First-principles data

Q: What does HSE06-D3(BJ)//r2SCAN+rVV10 give for the reaction Mn(py)* + 2 Cl* → Mn vacancy + MnCl2(py)(g) (py = pyridine) at a top Mn atom (originally bonded to 5 Cl) on MnCl₂(10-14) slab (surface area of 1.58 nm² per cell) (remark: not checked against measurements)?
A: The etch product desorption energy is 2.95 eV.

Task: estimate the HSE06-D3(BJ)//r2SCAN+rVV10 result for the reaction HfI* + 3 F* → Hf vacancy + HfF3I(g) at a top Hf atom (originally bonded to 6 F) on HfF4(100) (1.52 nm² cell) (remark: not checked against measurements).
Answer: etch product desorption energy 3.23 eV

Q: What does r2SCAN+rVV10 give for the reaction InCl3(NMe3)2* + 3 H* (on O) → In vacancy holding 3 H + InCl3(NMe3)2(g) at a top In atom (originally bonded to 5 O) on bare (111) facet of bixbyite-structured In₂O₃ (surface area of 1.78 nm² per cell) (remark: not checked against measurements; a state may be metastable)?
A: The etch product desorption energy is 1.62 eV.

Q: What does r2SCAN+rVV10 give for the reaction AlH3* → Al vacancy + AlH3(g) at a top Al atom (originally bonded to 3 O and 3 F) on (0001) surface of fluorinated α-Al₂O₃, 15.3 F atoms/nm² (surface area of 1.37 nm² per cell) (remark: not checked against measurements)?
A: The etch product desorption energy is 3.58 eV.

Task: estimate the ωB97M-V//r2SCAN+rVV10 result for the reaction Zr(acac)2* + 2 F* → Zr vacancy + ZrF2(acac)2(g) at a top Zr atom (originally bonded to 6 F) on β-phase ZrF₄(-111) (surface area of 1.80 nm² per cell) (remark: not checked against measurements).
Answer: etch product desorption energy 2.64 eV

Task: estimate the RPBE//r2SCAN+rVV10 result for the reaction Ti(acac)4* + 4 H* (on O) → Ti vacancy holding 4 H + Ti(acac)4(g) at a top Ti atom (originally bonded to 5 O) on clean (101) surface of anatase TiO₂ (surface area of 1.55 nm² per cell) (remark: not checked against measurements; crowded by its periodic images).
Answer: etch product desorption energy -0.59 eV

Q: What does HSE06-D3(BJ)//r2SCAN+rVV10 give for the reaction Zn(DME)* + 2 F* → Zn vacancy + ZnF2(DME)(g) (DME = 1,2-dimethoxyethane) at a top Zn atom (originally bonded to 4 F and 1 O) on fluorinated wurtzite ZnO(10-10) with 11.9 F/nm² (surface area of 1.34 nm² per cell) (remark: not checked against measurements; the surface is metastable, as it has a lower form)?
A: The etch product desorption energy is 2.76 eV.

Q: What does rev-vdW-DF2//r2SCAN+rVV10 give for the reaction Al(C2H5)2* + F* → Al vacancy + AlF(C2H5)2(g) at a top Al atom (originally bonded to 5 F) on α-AlF₃(01-12), five-coordinated site (surface area of 1.92 nm² per cell) (remark: not checked against measurements)?
A: The etch product desorption energy is 2.42 eV.